First-principles data

[r²SCAN] tetragonal SnCSi6 (space group P-42m): B0 = 99 GPa
[PET-OMAD-S+D3(BJ) (machine-learned potential)] monoclinic MoRe2S5Se (space group Cm): B0 = 74 GPa
[GGA-PBEsol] tetragonal MoV2Si (space group P4_2/mmc): B0 = 230 GPa
[GGA-PBEsol] rhombohedral Nb4Hf (space group R-3m): B0 = 163 GPa
[PET-MAD-S 1.6 (machine-learned potential)] monoclinic Hf4SiGe3 (space group Pm): B0 = 128 GPa
[MACE-MPA-0 (machine-learned potential)] orthorhombic SnIn3Rh2 (space group Fmm2): B0 = 79 GPa
[GGA-PBEsol] monoclinic Mg4PbTe2Se3 (space group Cm): B0 = 32 GPa
[optPBE-vdW] tetragonal Ca2HFCl2 (space group P-4m2): B0 = 49 GPa
[GGA-PBEsol] orthorhombic AlCo2Lu2 (space group Immm): B0 = 114 GPa
[PET-OMat-S (machine-learned potential)] tetragonal Cu2Sr2GeSi (space group P4mm): B0 = 45 GPa
[MACE-MPA-0 (machine-learned potential)] YInSSe (space group R3m): B0 = 21 GPa
[GGA-PBEsol] hexagonal Ag4AuZr (space group P6/mmm): B0 = 130 GPa
[SevenNet-l3i5 (machine-learned potential)] monoclinic Sn2Au4SrBa3 (space group C2): B0 = 36 GPa
[GGA-PBEsol] tetragonal CuTaHf2 (space group P4/mmm): B0 = 145 GPa
[r²SCAN] CaLaPd6Au4 (space group Immm): B0 = 127 GPa
[GGA-PBEsol] orthorhombic SnSrSSe (space group Pmm2): B0 = 44 GPa